Simulation summary

ωB97X-D3(BJ) gives gaseous W(CO)5(NMe3) (name: pentacarbonyl(trimethylamine)tungsten) a shortest W-C distance (center to ligand) of 1.983 Å, a longest W-C distance (center to ligand) of 2.054 Å, a W-N distance of 2.376 Å, a smallest C-W-C angle of 87 degrees, a largest C-W-C angle of 176 degrees and a smallest C-W-N angle of 90 degrees.